Cu4LiAl (C2/m, no. 12) (-1% [001] uniaxial strain) was studied in DFT (PBEsol), where its volume equals 11.9 Å^3/atom.
Within DFT (PBEsol), LiVPtCd (F-43m) is found to have a frequency of the lowest Γ-point optical mode (negative values denote imaginary frequencies) of 169.4 1/cm.
ordered KZr0.5Ti0.5O3 (Cm, no. 8) (+0.8% [100] uniaxial strain) was studied in hybrid DFT (HSE06), where its computed min. direct gap equals 4.067 eV, its strain-induced change in total energy equals 0.284 meV/atom and its axial stress under uniaxial loading (tensile positive) equals 0.863 GPa.
Co5Ga3 (Cmmm, no. 65) was studied in rMS-RPBEl, where its density of electronic states g(E) within roughly 0.2 eV on either side of the Fermi level equals 0.480 states/eV per atom, its spin polarisation of the electronic states near the Fermi level equals -12.13 % and its largest atomic spin magnetic moment equals 2.044 Bohr magnetons.
Within hybrid DFT (HSE06), SrO6Br2 (C2/c, no. 15) is found to have a volume of 16.8 Å^3/atom.
face-centered cubic Ag ((111) in-plane biaxial strain of +0.75%) was studied in SCC-DFTB (tight binding), where its density of electronic states g(E) within roughly 0.2 eV on either side of the Fermi level equals 0.339 states/eV per atom, its avg. Fermi velocity v_F equals 11.65 10⁵ m/s, its strain-induced change in total energy equals 0.834 meV/atom and its average in-plane stress (σ_xx + σ_yy)/2 (tensile > 0) equals 0.958 GPa.
Within r2SCAN+rVV10, VSn2PtS8 (P-3m1, no. 164) (NM calculation) is found to have a volume of 20.7 Å^3/atom.
Within DFT (PBEsol), TlScF6 (R-3, no. 148) is found to have a bulk modulus of 7 GPa.
Within CHGNet 0.3.0 (machine-learned potential), a sheet of ZrSiTe (remark: without LO-TO splitting) is found to have a highest Γ-point phonon frequency of 355 1/cm.
CaFeNiSi2 (I-4m2, no. 119) was studied in rSCAN (remark: doubtful: it includes the strain energy of another functional's geometry), where its heat of formation equals -0.48 eV atom⁻¹.
Within DFT (r2SCAN), V2WO8 (Cmm2, no. 35) (remark: doubtful: two programs disagree under PBEsol) is found to have a c-axis length of 3.972 Å and a smallest first-neighbour distance of vanadium of 1.602 Å.
Within DFT (PBEsol), BaMg2AgSi (I4mm) is found to have an a of 4.545 Å, a c-axis length of 11.81 Å, a volumetric mass density of 4.381 g/cc and an average distance from each atom to its closest neighbor of 2.829 Å.